DFT results

crystal & space group & case & theory & remark & work function [eV] \\
\hline
La2AgCu & Pmn21 & (100) surface, 4.7 Å film & BEEF-vdW & - & 3.13 \\
Ni2CuSn4 & R-3m & (10-11) surface, 7.1 Å film & HSE06 & - & 4.38 \\
ZrTe3 & P21/m & sheet, 3 layers & r2SCAN+SOC & doubtful & 4.88 \\
TiZnBi & - & (001)-cut slab, thickness ≈ 14 Å, indexed as {001} in the underlying tetragonal cell, Sb substituted for the outermost Bi & HSE03+SOC & - & 4.36 \\
Mo2Zn & - & (10-10) film, about 12 Å thick ({211} on the underlying cubic axes) & WC & - & 3.96 \\
BaInP & Pnma & (100) surface plane, film thickness 15.2 Å & PBEsol & - & 3.56 \\
Mg2PdAl & P63/mmc & (0001) surface, 12.9 Å film & PBEsol & - & 3.15 \\
Mn3Au4 & I4/mmm & (110) surface plane, film thickness 4.7 Å & GAM & not the ground state & 4.26 \\
Ti2SbTe2 & R-3m & 2D sheet, 1-layer slab & HSEsol & - & 4.76 \\
Cu3Al & P3m1 & (11-20) surface plane, film thickness 5.3 Å & rev-vdW-DF2 & - & 4.50 \\
BaCaZn & P4/nmm & (101) surface, 11.1 Å film & LDA & - & 1.71 \\
Zr4AuAg & P4/mmm & (110) surface plane, film thickness 6.9 Å & r2SCAN+D3(BJ) & - & 3.76 \\
Zr2O & - & (010) film, about 8 Å thick & PBEsol & - & 3.82 \\
Ge4C & R-3m & (11-20) surface plane, film thickness 5.6 Å & HSE06 & - & 4.59 \\
Y2PtGa2 & C2/m & (010) surface plane, film thickness 8.5 Å & vdW-DF3-opt2 & doubtful: the cells may differ in a second way, such as a distortion that only some of them made, so their differences needn't come from the stated change & 3.98 \\
Co2NiAl & R3m & (11-20) surface, 5.1 Å film & PBEsol & - & 4.41 \\